{"compound": "α-quartz SiO2(0001) with 9.7 geminal silanols per nm²", "system": "etch step (*O)2SiF2 + H2S(g) → (*O)SiF2(SH) + *OH (H2S breaking the Si-O back bond), 1.44 nm² cell", "method": "r2SCAN+rVV10", "highest occupied level of the slab (before the step, relative to vacuum) [eV]": -8.17, "lowest unoccupied level of the slab (before the step, relative to vacuum) [eV]": -1.95, "change in the cell's outward dipole (at the transition state, from the surface before the step) [e Å]": 0.20}
{"compound": "unsupported (010) nanosheet comprising 6 cationic layers of orthorhombic Pca21-ZrO₂", "system": "polar axis c, with 3 H2O taken up on each face per 27 Å² cell", "method": "r2SCAN+rVV10", "remark": "not checked against measurements", "polar displacement in the film's middle as a share of the bulk's (along the bulk's direction) [%]": 110, "polar displacement of the cations relative to the anions in the film's middle (in-plane magnitude) [Å]": 0.318, "polar displacement of the cations relative to the anions in the film's middle (out-of-plane magnitude) [Å]": 0.000}